Computed values

Task: estimate the r²SCAN+rVV10 result for a-Zn38Mg12O50 (remark: a learned potential made the glass).
Answer: density ρ 4.883 g/cc, Young's modulus of elasticity 92.5 GPa, average cation coordination number 4.11, mean bond length ⟨d⟩ 1.983 Å and energy of formation ΔE_f -1.82 eV atom⁻¹

Task: estimate the r²SCAN+rVV10 result for a-Hf26Si3Ge1.7Te2.7O66.7 (remark: a learned potential made the glass).
Answer: density ρ 8.107 g/cc, Young's modulus of elasticity 129 GPa, average cation coordination number 5.84, mean bond length ⟨d⟩ 2.059 Å and energy of formation ΔE_f -3.33 eV atom⁻¹

Task: estimate the r²SCAN+rVV10 result for a-SbTeSeS (atomic ratio Sb:Te:Se:S = 48:27:15:10) (remark: a learned potential made the glass).
Answer: density ρ 5.520 g/cc, Young's modulus of elasticity 22.2 GPa, mean number of nearest neighbours 2.61, mean bond length ⟨d⟩ 2.771 Å and energy of formation ΔE_f -0.0596 eV atom⁻¹

Task: estimate the r²SCAN+rVV10 result for a-Al18.4Ta6.4Ti6Si4.6O64.7 (remark: a learned potential made the glass).
Answer: density ρ 4.345 g/cc, Young's modulus of elasticity 124 GPa, average cation coordination number 4.86, mean bond length ⟨d⟩ 1.845 Å and energy of formation ΔE_f -3.14 eV atom⁻¹